Calculated properties

Q: What does hybrid DFT (HSE06) give for NbO in No. 129?
A: The N(E) within ~0.2 eV of EF is 0.516 states/eV per atom and the Fermi velocity averaged over the Fermi surface is 4.892 10⁵ m/s.

Q: What does DFT (r2SCAN) give for Mn2V3TaTi4 in No. 38 (under uniaxial strain of +1% in the [100] direction)?
A: The N(E) within ~0.2 eV of EF is 1.251 states/eV per atom, the energy relative to the unstrained structure is 0.758 meV atom⁻¹ and the applied uniaxial stress (σ > 0 for tension) is 1.616 GPa.